DFT results

(SF3)(BF4) [P212121]
functional: the Bethe-Salpeter equation for an X-ray absorption spectrum (on r2SCAN's bands)
σ_abs at the first S K-edge XAS peak (BSE): 1.45 Mb